[r2SCAN+rVV10] Ru(10-10) with a terrace Cl coverage of 6.5 nm⁻², etch step *RuOCl + *Cl → RuOCl2(g) (the Ru is an adatom, and takes Cl from the terrace), 0.92 nm² cell (remark: r2SCAN+rVV10's magnetism here may be an artefact; the saddle may be that of another motion): ΔZPE of the barrier = -0.03 eV
[r2SCAN+rVV10] otherwise bare AlN(10-10), reaction GaCl3(g) + NH2* → NH(GaCl2)* + HCl(g) (exchange with a surface group; the two bonds swap partners) at a surface Al atom, a neighbouring N bears H, 1.23 nm² cell (remark: the reference surface relaxed to a lower form; the saddle covers only part of the step; the surface rearranged as it relaxed): ΔZPE‡ (transition state minus adsorbed state) = -0.19 eV, ΔZPE of the transition state relative to the separated reactants = -0.15 eV